Calculations on SnZnCu2Se3S (Cm, #8) with PET-MAD-S 1.6 (machine-learned potential) yield a lowest q = 0 optical phonon frequency ν_opt (minus sign if imaginary) of 63.34 cm^-1.
Calculations on ZnAg2SiS2Se2 (Fmm2, #42) (keeping the Ag2ZnGeS2Se2 lattice) with PET-OMat-S (machine-learned potential) (remark: without LO-TO splitting) yield an ω_max(Γ) of 429 cm^-1.
With evGW0@r2SCAN, we obtain for ordered Cd0.25Hg0.5Zn0.25Te (Pmm2, #25) a calculated E_gap of 0.7 eV.
With r2SCAN+rVV10, we obtain for ordered MoTe0.25S0.25Se1.5 (Cm, #8) a direction-averaged hole mass mh (harmonic mean) of 0.964 m_0 and an alloy formation enthalpy from the C2/m parent compounds Mo2SSe3 and Mo2TeSe3 of 2.641 meV/atom.
Calculations on C15 Cr2Ta (+2% strain along the [111] axis, no transverse cell relaxation) with r2SCAN yield a mean nearest-neighbour distance of 2.584 Å, a shortest Ta nearest-neighbour distance of 2.860 Å and a distance from Ta to its farthest first-shell neighbor of 3.038 Å.
Calculations on Ti3SeS (Cmcm) with PBEsol yield a lowest q = 0 optical phonon frequency ν_opt (minus sign if imaginary) of 94.30 cm^-1.
With HSE06, we obtain for MoV2TaO6 (R3, #146) (remark: doubtful) a conduction-band effective mass of 1.20 m_0.
With PBEsol, we obtain for AlGaCdSSe3 (P1, #1) (under biaxial strain of +2% in the (001) plane, other dimensions fixed) a lowest q = 0 optical phonon frequency ν_opt (minus sign if imaginary) of 63.97 cm^-1.
Calculations on GaNaI4 (I-4, #82) with LDA (remark: doubtful: it includes the strain energy of another functional's geometry) yield a formation energy of -1.0 eV atom⁻¹.
With r2SCAN+SOC, we obtain for SrPtSi3 (I4mm) a formation energy of -0.7 eV atom⁻¹.
Calculations on ordered SnSe0.5S1.5 (R-3m, #166) (ε_biax = -1.2% in the (0001) plane) with HSE06 yield a calculated E_gap of 1.6 eV.
Calculations on ordered Ga0.25Al0.75P0.5Sb0.5 (R3m, #160) with r2SCANh yield a cell volume per atom of 25 Å³/atom.
Calculations on AgTiB (Cmcm, #63) with BEEF-vdW yield a formation energy of -0.5 eV atom⁻¹.
With PBEsol+SOC, we obtain for CaAl2Ge2 (P-3m1) (on the lattice of YAl2Ge2) a density of states within about 0.2 eV of the Fermi energy of 0.183 states/eV per atom.
Calculations on PdBaAs2 (Cmcm, #63) with optB88-vdW yield a formation energy of -0.8 eV atom⁻¹.
With r2SCAN+D3(BJ), we obtain for ZrSSe (P3m1) a cell parameter a of 3.727 Å, a lattice parameter c of 6.010 Å, a ρ_calc of 4.645 g/cm^3, a mean nearest-neighbour distance of 2.604 Å, a shortest S nearest-neighbour distance of 2.560 Å and a distance from S to its farthest first-shell neighbor of 2.560 Å.
Calculations on As4Se5 (P2_1/m, #11) with LDA yield a cell volume per atom of 25 Å³/atom.
Calculations on Lu4N2O3 (C2/m, #12) with r2SCAN yield a ρ_calc of 9.879 g/cm^3, a mean nearest-neighbour distance of 2.186 Å, a cell parameter a of 10.91 Å, a unit-cell parameter b of 3.318 Å, a lattice parameter c of 8.504 Å and a lattice angle β of the conventional cell of 122.1 degrees.
Calculations on RhSrSi (P4/nmm, #129) (keeping the SrCoSi lattice) with PBEsol yield a density of states within about 0.2 eV of the Fermi energy of 0.463 states/eV per atom.
With PBEsol, we obtain for W2BaK2O8 (R-3m, #166) a formation energy of -2.4 eV atom⁻¹.
With r2SCAN, we obtain for ordered Hf0.5Ti1.5GaN (P3m1, #156) a room-temperature resistivity of 27 μΩ·cm.
With PBEsol, we obtain for ZnNbTa (P4/nmm, #129) a cell volume per atom of 17 Å³/atom.
With PBEsol, we obtain for Mn2CuAs2O8 (P-1, #2) a cell volume per atom of 12 Å³/atom.
With HSE06+BSE, we obtain for ZnGe2O5 (C2/c, #15) a n(589 nm) with excitonic effects of 1.907.
Calculations on SiGe3O8 (P-4) (+1.2% biaxial strain in the (001) plane) with HSE06+BSE yield an exciton binding energy (lowest direct state) of 1.406 eV, a lowest bright exciton energy of 4.776 eV and a n(589 nm) with excitonic effects of 1.659.
Calculations on AlGaBaSe4 (P4/nbm, #125) with MS0 yield a direction-averaged hole mass mh (harmonic mean) of 0.679 m_0.
With GFN1-xTB (tight binding), we obtain for 2H-tungsten diselenide (under uniaxial strain of -2% in the [0001] direction) a ΔE vs. the undeformed cell of 2.029 meV/atom and an applied uniaxial stress (σ > 0 for tension) of -1.852 GPa.
Calculations on AuTa5 (P2/m, #10) with rev-vdW-DF2 yield a density of states within about 0.4 eV of the Fermi energy of 0.933 states/eV per atom.
With r2SCAN, we obtain for CuNaSe (P6_3/mmc, #194) a conduction-band effective mass of 0.09 m_0.
Calculations on Ni8PdCo3 (C2/m, #12) with r2SCAN yield a formation energy of 0.0 eV atom⁻¹.
With r2SCAN, we obtain for Heusler GaMnCo2 (Fm-3m, #225) (under uniaxial strain of +1.6% in the [110] direction) a cell volume per atom of 12 Å³/atom.
Calculations on Al3Rh2Ti (P4/mmm, #123) (under biaxial strain of +1.5% in the (001) plane, other dimensions fixed) with r2SCAN (remark: without LO-TO splitting) yield an ω_max(Γ) of 388 cm^-1.